Calculated properties

Within rev-vdW-DF2, substitutional As on one Al site 2.9 Å below the Al-terminated NiAl(100) surface is found to have an As height above the topmost atoms of the clean surface of -2.84 angstrom, an off-centre displacement of the arsenic atom of 0.02 angstrom, a nearest-neighbor As–Ni distance of 2.49 angstrom, a nearest-neighbor As–Al distance of 2.90 angstrom, a Bader effective charge of As of -0.34 e and a Δr_max (host atoms) of 0.06 angstrom.
a regular Si-O bond near the Si4O5N2/Si(001) interface (1.4 Å into the amorphous Si4O5N2 from interface 1, total charge 0, reaction: among the atoms of Si-O + HF, a step that breaks F-H and forms Si-F and O-H) was studied in r2SCAN+rVV10 (remark: one path at one site in one model; not checked against measurements), where its reaction energy equals 0.47 eV.
Within HSE06 on r2SCAN geometries, an H atom (neighbours Zn at 1.62 Å (which has 3 O), Zn at 1.85 Å (4 O); nearest O at 2.64 and 2.67 Å) at an O vacancy with one H 2.8 Å away (charge -1; as H on metal; the missing O was bonded to 3 Ga; the metals nearest to the vacant site are Ga at 1.5 Å, Ga at 1.6 Å, Ga at 2.5 Å, Zn at 3.3 Å and Zn at 3.7 Å) in amorphous gallium zinc oxide with an atomic Ga:Zn ratio of 1:2 (remark: such values missed their lab check, which had only other elements; a learned potential made the glass; metals trap two of the electrons, and in HSE06 such forms are almost never as stable as charge +1) is found to have a C_Q (e²qQ/h) of ²H of 0.048 MHz and an electric-field-gradient (EFG) asymmetry η of 0.64.
CCHCHCHC adsorbed on Al/Ru-terminated RuAl(110) was studied in optB88-vdW//rev-vdW-DF2 (remark: the same calculation in rev-vdW-DF2 missed its lab check), where its ΔE_form (ref. CH4(g) and H2(g)) equals 4.67 eV.
the initially bare SrO-terminated tetragonal SrTiO3(001) surface with 2 F in place of each of 9.9 O per nm² (periodic surface cell, 1.21 nm² in area) was studied in r2SCAN+rVV10 (remark: a rebuilt layer, which a real surface needn't reach), where its modification-induced vacuum level shift, measured against the potential deep inside the slab equals 1.62 eV.
Within RPBE//rev-vdW-DF2, HCOOH(ad) → COOH(ad) + H(ad) on Cp/Rh(111) (Cp precoverage 1.3 × 10¹⁴ cm⁻²) (slab area 1.57 × 10⁻¹⁴ cm² per cell) (remark: any barrier to entering the layer is left out) is found to have a saddle-point energy with respect to the gaseous reactant of 0.58 eV.
AlH(CH3)2 adsorbed on Al-terminated γ-TiAl(110) precovered with 3.7 CH3CH(CH3)O per nm² (slab area 1.37 × 10⁻¹⁴ cm² per cell) was studied in optB88-vdW//rev-vdW-DF2 (remark: the same calculation in rev-vdW-DF2 missed its lab check on clean surfaces; an adsorbed state may be short-lived; the search may have missed a lower arrangement of the layer; it binds differently on the clean surface), where its weakening of adsorption relative to the clean surface (positive if weaker) equals -0.08 eV.
The etch step (*Si)GeBr3 + H(g) → *Si• + GeHBr3(g) (H• breaking the last Ge-Si back bond, from the Ge side) on Si(111) terminated with one H per outermost Si atom (periodic surface cell, 1.15 nm² in area) was studied in r2SCAN+rVV10 (remark: this method missed its lab check on barriers; its electronic state is in doubt; semilocal DFT tends to lower or remove radicals' barriers), where its reverse barrier from the adsorbed products equals 1.04 eV.
Within r2SCAN, a defect pair of a Cl-on-S substitution and a Zn vacancy in sphalerite (ZnS) (most stable geometry for each charge state) (remark: not checked against measurements) is found to have a relaxation volume of the defect with charge -1, electron chemical potential at the VBM of -5.4 Å^3, a V_rel (q = -1, EF = CBM) of -14.8 Å^3, a formation energy shift per percent of tensile biaxial (001) strain, q = -1, at EF = EV of 21 meV/% and a first derivative of the defect formation energy with respect to tensile strain, [110] uniaxial stress, q = -1, Fermi level pinned at the top of the valence band of 11 meV/%.
Within r2SCAN, a self-supporting film (orientation (0001), thickness 3.03 nm) of TaN (P-6m2, hexagonal) (21 atomic layers, Ta-terminated on both sides, T = 300 K, transport along [11-20]) (remark: not checked against measurements; magnetic here, unlike the bulk, perhaps spuriously; functionals differ widely on its moments; another spin state competes) is found to have a conductance per unit width in the ballistic limit (Fermi energy shifted by -0.2 eV) of 10.9 G₀/nm, a conductance per unit width in the ballistic limit (Fermi energy shifted by -0.1 eV) of 8.97 G₀/nm, a conductance per unit width in the ballistic limit (Fermi energy shifted by +0.1 eV) of 6.38 G₀/nm and a conductance per unit width in the ballistic limit (Fermi energy shifted by +0.2 eV) of 5.99 G₀/nm.
aqueous H2O2/NH3 oxidation of the Si-H bond, with Si(SiH3)2(OH)-H as a cluster model of silicon (+3 explicit H2O, [preassociated etchant] = 1 M, stepwise oxidation) was studied in r2SCAN-D4/SMD//B3LYP-D4 (remark: this method missed its lab check), where its Gibbs free energy of association of the separated reactants into the reactant complex at 25 °C equals 7.9 kJ mol⁻¹, its activation free energy ΔG‡ from the isolated reactants to TS1 at 25 °C (H transfer with formation of the Si-O bond) equals 30.3 kJ mol⁻¹, its ΔG of the adduct intermediate with respect to the separate reactants at 25 °C equals 25.9 kJ mol⁻¹, its Gibbs free energy of TS2 (H–O bond formation, Si–H and O–O bond cleavage) relative to the separated reactants at 25 °C equals 47.5 kJ mol⁻¹ and its Gibbs free energy change from the separated reactants to the product complex at 25 °C equals -420.2 kJ mol⁻¹.
Within rev-vdW-DF2, H2(ads) on θ-CuAl2(001) (Al-term., 6.8 I/nm² preadsorbed) (slab area 1.46 × 10⁻¹⁴ cm² per cell) (remark: this method missed its lab check on clean surfaces) is found to have an energy of adsorption (negative = exothermic) of -0.06 eV and a weakening of adsorption relative to the clean surface (positive if weaker) of 0.00 eV.
Antimony on a gallium site at a coherent twin boundary (CTB) on (111) in GaP (F-43m, cubic) (rotation twin, q = 0) was studied in r2SCAN (VASP) (remark: not checked against measurements), where its E_seg at the site nearest the fault plane, negative for binding equals -0.067 eV, its E_seg at the most stable site near the fault, negative for binding equals -0.207 eV and its change in the fault energy per 1% of sites (of the Ga sites, estimated for a dilute random solution) equals -2.5 mJ/m².
an additional Ni atom in BPSG containing three B and two P atoms for every 14 Si atoms (charge state q = 0, lowest-energy site per supercell, averaged over supercells) was studied in DD-PBE0 on r2SCAN geometries (remark: not checked against measurements; the glass is a bond-switching model; an electronic state is unsure; this method may prefer other sites), where its solution energy relative to a free nickel atom equals -0.85 eV.
ZnO:V (P63mc, [V] = 2.6×10²¹ cm⁻³, 6.25% of Zn sites) (neutral dopants on a regular lattice, r2SCAN cell of the dopant-free crystal, SOC off) was studied in HSE06 on r2SCAN geometries (remark: this method missed its lab check), where its Burstein–Moss shift of the undoped host at the same electron concentration in the rigid-band approximation equals 1.999 eV, its Drude effective mass of the dopant-free host with as many conduction electrons, modelled with rigid bands equals 0.550 mₑ and its bare plasma frequency ωp of the pristine host under rigid-band n-type doping to the same carrier density equals 2.57 eV.
Within LC-ωPBE-D3(BJ)/SMD//B3LYP-D4, the aqueous oxidation of the Al-Sb bond of Al(OH)2(H2O)-SbH2 (a cluster model of AlSb) by H2O2 (3 further explicit waters, etchant at 1 mol/L, an alternative to the lowest path found, multistep oxidation) (remark: this method missed its lab check; the metal has fewer neighbors than in many solids, so may react far more easily than its film; the metal may hold too few waters; ωB97M-V's barriers on metals are below measured ones) is found to have a Gibbs free energy barrier at 25 °C (largest rise from the reactants or any preceding minimum) of 69.4 kJ mol⁻¹.